- Co4PtAl5 in P4/mmm, (110) surface, 5.9 Å film: DFT (r2SCAN) (remark: doubtful) E_vac − EF 5.0 eV
- trigonal MoTaSSe3 in P3m1, neutral Ta(i) defect, 48-atom cell, chemical potentials of the pure elements: LAK (remark: doubtful: it includes the strain energy of another functional's geometry) formation energy 0.9 eV
- Al2SnWO8 in Cm, Bi substituting for Sn, 1 in 4: DFT (r2SCAN) energy of substitution 3.3 eV
- tetragonal NiZnAs (nickel zinc arsenide) in P4/nmm, (001) slab, t_film = 5.5 Å: hybrid DFT (HSE06) (remark: doubtful: it includes the strain energy of another functional's geometry) surface energy σ 1.0 J m-2
- In3AlN3As in P3m1, neutral N vacancy (site 3 of 3), 32-atom cell, from the pure elements: r2SCAN+SOC formation energy 2.4 eV
- HfTaNb in P3m1: DFT (PBEsol) second-order elastic constant C13 108.5 GPa, second-order elastic constant C33 243.9 GPa, second-order elastic constant C44 49.09 GPa, polycrystalline Poisson's ratio ν (Hill average) 0.364, longitudinal wave velocity of the polycrystalline aggregate 4.074 km/s, polycrystalline transverse sound velocity 1.886 km/s
- WGeAs in C2/m: DFT (r2SCAN) volume 17 A^3/atom
- BaSiGe in P213: DFT (PBEsol) volume 26 A^3/atom
- rhombohedral MgTi2Pd4Zn intermetallic in R-3m, neutral V(Zn) defect, 32-atom cell, chemical potentials of the pure elements: r2SCAN+SOC formation energy 2.0 eV
- W3Si4 in I4/mmm, (100) surface, 7.9 Å film: v2-sregTM density of states N(E) averaged over approximately EF ± 0.2 eV 0.544 states/eV per atom
- wurtzite-stannite Cu2MgSiSe4, S(Se) defect (site 1 of 3), 1 out of 16: SG4 energy of substitution -0.4 eV
- monoclinic Ga3Al5P4As4 in Cm: r2SCAN+D4 ΔHf -0.3 eV atom⁻¹